Simulation summary

formula, case, theory, remark, minimum bond length from adsorbed-species iodine to surface molybdenum [angstrom], minimum bond length from adsorbed-species iodine to surface silicon [angstrom], minimum bond length from adsorbed-species silicon to surface molybdenum [angstrom], largest I-Si bond length inside the adsorbate [angstrom], internal Si-H bond length of the adsorbate [angstrom]
SiHI2 adsorbed on Si-terminated Mo3Si(110) precovered with 3.7 PF3 per nm², 1.35 nm² cell, rev-vdW-DF2, "the layer rearranges into a higher form than its reference, and a lower one may exist; an adsorbed state may be short-lived", 2.98, 3.09, 2.51, 2.71, 1.49